Simulation summary

Ni7Mn (Fm-3m, no. 225) / DFT (PBEsol) / magnetic moment: 0.94 μB per atom
Bi2WO10Te2 (C2/c, no. 15) / r2SCAN+rVV10 / magnetic moment: 0.00 μB per atom